r²SCAN gives the (110) surface of Ti5AlSb2 (space group I4/mcm, tetragonal) a surface energy σ of 1.5 J m⁻².

HSE06 gives SrLaZnRuO6 (space group Pc, monoclinic) a maximum local magnetic moment of 1.62 μB, a magnetization of 0.00 T and a magnetic energy difference ΔE = E_other − E_FM (lowest-energy other order) of -10 meV per magnetic atom.

HSE06 fit to orders predicts that Sc2V2O7 (space group C2/m, monoclinic) (transition: either) has a Curie–Weiss temperature Θ_CW from a spin-model fit to HSE06 energies of magnetic orders of 136 K.

the RPA on formation and cohesion (on r2SCAN's orbitals) predicts that Mg5Te4Se (space group I4/mmm, tetragonal) has a RPA cohesive energy of 2.94 eV/atom and an E_f (RPA) of -1.13 eV/atom.

r²SCAN predicts that RuB (space group P-6m2) has a shear elastic modulus of 193.2 GPa and an elastic modulus (E) of 484 GPa.

r²SCAN gives the (001) surface of Ti2Cr3Pt3 (space group Pmmm, orthorhombic) a surface energy σ of 2.2 J m⁻².

HSE06 predicts that K2BeS2 (space group Ibam) has a theoretical E_g (direct) of 4.66 eV.

HSE06 predicts that BaRh2Ge4S6 (space group Pbca) has a theoretical E_gap of 2.1 eV.

r2SCAN+U predicts that lithium nickel phosphate (space group Pnma, orthorhombic) has a magnetic moment of 0.0 μB/atom.

PBEsol+DMFT at 600 K with a fixed double counting, paramagnetic predicts that MnFeB2 (space group Amm2, orthorhombic) has a gap in the paramagnetic DMFT spectral function of 0.0 eV, a maximum DMFT instantaneous local moment √⟨m_z²⟩ of 2.38 μB and a long-time local moment from DMFT of 1.54 μB.

r²SCAN predicts that YB5O9 (space group P21/c) has a bulk modulus B of 94 GPa.

the relaxation of a second structure type (r2SCAN+rVV10) predicts that actinium nitride (space group P63mc, hexagonal) has an uncorrected DFT energy gap in the rock-salt (B1) phase of 0.00 eV.

In the lab, As4O6 (Fd-3m) shows a density of 3.87 g/cm³ (arsenolite, 298 K, X-ray density) and a cohesive energy of 4.1007 eV per atom (arsenolite, 0 K). r²SCAN predicts that arsenolite (arsenic trioxide) has a calculated density of 3.72 g/cc, an energy above the convex hull of competing phases of -114 meV/atom and a crystal binding energy relative to isolated atoms of 4.11 eV/atom.

HSE06 gives RuSi4P4 (space group P1, triclinic) a theoretical E_g (direct) of 2.43 eV.

r2SCAN+rVV10 predicts that the (012) surface of Sm4AlS2 (space group Cmcm) has a surface energy σ of 1.1 J m⁻².

PBEsol predicts that Zr3NiO (space group Cmcm, orthorhombic) has a magnetic moment of 0.0 μB/atom.